Simulation summary

formula  symmetry  system  theory  computed band gap [eV]
ordered Ga<sub>0.25</sub>Al<sub>0.75</sub>As<sub>0.25</sub>Sb<sub>0.75</sub>  Amm2, No. 38  -  WC  0.00
Se<sub>4</sub>Sn<sub>2</sub>TaTe<sub>2</sub>  C2/m, No. 12  under biaxial strain of -1% in the (001) plane  HSE06+D3(BJ)  0.00